Compound; Symmetry; System; Theory; Remark; Result
NiCp2 adsorbed on Ni/Si-terminated NiSi(111) precovered with 1.9 (Cp) per nm²; -; A = 1.54 nm²; rev-vdW-DF2; -; "Bader charge on the adsorbate (net) -1.07 e; adsorbate-induced work function change 0.18 eV; ω_max of the adsorbate (harmonic) 3156 1/cm"
H₂(ads) → 2 H(ads) on Ru(0001) covered with 2.0 CH₂CHCHCH₂ nm⁻²; -; A = 1.02 nm²; harmonic transition-state theory on rev-vdW-DF2; this method missed its lab check on clean surfaces' barriers; "log10 of the reverse rate constant in s⁻¹ at 300 °C, per site at unit coverages 7.5; log10 γ (reaction probability per gas-phase collision with the surface, no blocking by the layer, 300 °C) 0.0"
zinc-blende carborundum; -; Ga dopant on a C site, +2 charge state with 3 unpaired e⁻; r2SCAN; -; "Ga–Si distance to the 4 nearest Si neighbors 2.24 Å; k_stretch(Ga–Si) for the 4 nearest Si atoms 10.9 eV/Å²"
the reactant complex of the gas-phase reaction Al(CH3CH(CH3)O)(CH3)2 + Si(NH2)(OSiH3)3 → Al(CH3)2(NH2) + Si(OSiH3)3(OCH(CH3)2); -; "singlet; second reactant: a molecular model of an amino group on oxide; surface modeled: silicon oxynitride"; r2SCAN-D4//ωB97X-D3(BJ); not checked against measurements; H_rel (298 K, separated reactants as zero) -110.3 kJ/mol
Ruddlesden-Popper Sr4Ti3O10; -; stress-free, space group Cmce, the ideal Ruddlesden-Popper cell's axes a ≤ b; LDA; "the same calculation in r2SCAN+rVV10 missed its lab check; the soft mode is very sensitive to the pseudopotentials"; "frequency of the a-polarised soft phonon 73 1/cm; b-axis soft-mode frequency 73 1/cm; soft-mode wavenumber along c 187 1/cm; soft-mode dielectric strength normalised to the sum over all polar phonons (E ∥ a) 0.21; soft-mode dielectric strength normalised to the sum over all polar phonons (E ∥ b) 0.21; relative contribution of the soft mode to the lattice dielectric constant along c 0.30"
Mo(NH)F₆(a) + H(a) → Mo(NH)F₅(a) + HF(a) step on a β-Mo₂N(001) slab with both Mo and N in the terminating layer; -; -; harmonic transition-state theory on RPBE//rev-vdW-DF2; only an estimate, as no saddle converged; "log10 of the forward rate constant in s⁻¹ at 200 °C, per site at unit coverages 4.0; log10 of the forward rate constant in s⁻¹ at 300 °C, per site at unit coverages 5.7; log10 of the forward rate constant in s⁻¹ at 400 °C, per site at unit coverages 6.9; log10 of the reverse rate constant in s⁻¹ at 300 °C, per site at unit coverages 5.7"
gas-phase reaction HfCl4 + SiH3OSiOSiH3 → Hf(SiCl(OSiH3)2)Cl3; -; "second reactant: a molecular model of a twofold Si, which is a silylene; surface modeled: silica"; transition-state theory with Eckart tunneling on ωB97M-V//ωB97X-D3(BJ); "not checked against measurements; overstated, as the saddle lies below the reactants"; "log₁₀ of the rate coefficient in cm³ molecule⁻¹ s⁻¹ at 100 °C in the high-pressure limit -11.4; log₁₀ of the rate coefficient in cm³ molecule⁻¹ s⁻¹ at 200 °C in the high-pressure limit -12.3; log₁₀ of the rate coefficient in cm³ molecule⁻¹ s⁻¹ at 300 °C in the high-pressure limit -12.8; log₁₀ of the rate coefficient in cm³ molecule⁻¹ s⁻¹ at 400 °C in the high-pressure limit -13.2"
aluminium antimonide (AlSb); F4̄3m, No. 216; O dopant on a Sb site, q = -1, O relaxed off-site, no electron–phonon scattering, defect density 1e20 cm⁻³; PBEsol (partly with r2SCAN force constants) + T-matrix and Boltzmann transport; "the same calculation in r2SCAN missed its lab check on dopants that give free carriers; the defect's scattering is probably a little low"; "mean phonon relaxation rate due to defect scattering at 0.5 THz 0.77 ns⁻¹; mean phonon relaxation rate due to defect scattering at 1 THz 24 ns⁻¹; mean phonon relaxation rate due to defect scattering at 1.5 THz 65 ns⁻¹; mean phonon relaxation rate due to defect scattering at 2 THz 110 ns⁻¹; mean phonon relaxation rate due to defect scattering at 3 THz 130 ns⁻¹"
gas-phase dissociative ionization e⁻ + BBr3(OMe2) → BBr2(OMe2) + Br⁺ + 2 e⁻; -; -; PBE0-D3(BJ)//ωB97X-D3(BJ); not checked against measurements; minimum energy thermochemically required for the reaction at 0 K 15.74 eV
amorphous InGaZnO4 of low density (5.53 g/cm³); -; "metal with a share of the trapped electrons at interstitial H (charge -1; with two electrons trapped on metals)"; LAK on r2SCAN geometries; "such values missed their lab check; a learned potential made the glass; most sites may ionize in a larger cell; some sites include a lasting rearrangement of the glass; most sites are probably less stable than at charge +1"; "mean abs(C_Q) of ⁶⁷Zn for 8 sites with Zn as that atom 25.0 MHz; ⁶⁷Zn C_Q magnitude (min of 8 Zn sites) 18.8 MHz; largest absolute ⁶⁷Zn NQCC (C_Q) of 8 sites with Zn in that position 31.8 MHz; standard deviation (1σ) of the magnitude of the ⁶⁷Zn quadrupolar coupling constant C_Q over 8 Zn sites 5.2 MHz"
an N vacancy near the interface of Al2O3 on GaN(0001); -; 6.1 Å into the GaN from interface 2, the N face, (000-1), of GaN against Al2O3, at a site bonded to 4 Ga; HSE06; "one site in one model; this method missed its lab check"; "effective electron correlation energy, U_eff, of the defect in charge state +1 2.50 eV; effective electron correlation energy, U_eff, of the defect in charge state 0 0.08 eV"
gaseous SiH(NMe2); -; name: (dimethylamido)hydridosilicon; B2GP-PLYP-D3(BJ)//ωB97X-D3(BJ); "not checked against measurements; more diffuse functions might bind the anion more; the ion is at best metastable"; "adiabatic electron affinity 0.01 eV; vertical photodetachment energy of the anion 0.17 eV"